First-principles data

Calculations on the O vacancy in TiN(001)/a-Al2O3/TiN(001) (in the a-Al2O3 dielectric, 5.3 Å from the terminating plane of the electrode at interface 2, first shell of 3 Al, density per area 8.6×10¹³ cm⁻²) with LAK (remark: one site in one model; not checked against measurements) yield a scavenging energy to move this site's O into the electrode (negative if favourable) (on an inner site of the electrode's N, which is pushed towards the interface or into it) of 5.57 eV.